Compound	Symmetry	Case	Theory	Remark	Result
PtTe	R-3m, rhombohedral	-	r2SCAN+rVV10	-	density of states within about 0.4 eV of the Fermi level 0.432 states/eV per atom
strontium selenate(001) surface	I4_1/a, tetragonal	9.1 Å film	GW (G0W0 from r2SCAN)	-	calculated band gap 7.67 eV
BaSr2Cu	R-3m	-	DFT-HSE06	-	calculated band gap 0.00 eV
Hf3Ge	P1, triclinic	neutral v(Ge) defect, 32-atom cell, Ge-rich	DFT-r2SCAN	-	formation energy 3.97 eV
V3SnO8	P2, monoclinic	Ta(V) defect (site 2 of 3), 1 in 6	r2SCAN+D3(BJ)	doubtful: it includes the strain energy of another functional's geometry	substitution energy -1.82 eV
Ti4NiZn	P4/mmm	(110) surface, 8.4 Å film	WC	-	density of states within about 0.2 eV of the Fermi level 1.029 states/eV per atom; spin polarisation near the Fermi level 7.27 %; largest spin moment on one atom 1.116 μB
Ti2IrGe2	P4/mnc, tetragonal	-	DFT-r2SCAN	-	density of states within about 0.4 eV of the Fermi level 0.638 states/eV per atom
Ta8Zn	I4/mmm	(110) surface, 13.6 Å film	r2SCAN+SOC	doubtful: it includes the strain energy of another functional's geometry	surface energy 2.75 J/m²
ordered W0.5Mo0.5S1.5Te0.5	Cm, monoclinic	nanosheet, 1 layer	HSE06@PBE	doubtful	ionization potential 6.05 eV
Sr4IrAu	P4/mmm, tetragonal	-	PET-OMat-S (machine-learned potential)	-	formation energy -0.36 eV per atom
CaMg2LaAg4	R-3m, rhombohedral	neutral v(Ag) defect (14-fold site), 32-atom cell	DFT-PBEsol	-	density of states within about 0.4 eV of the Fermi level 0.579 states/eV per atom
CuZnBi	Cmcm	sheet, 1 layer	DFT-r2SCAN	-	density of states within about 0.2 eV of the Fermi level 0.232 states/eV per atom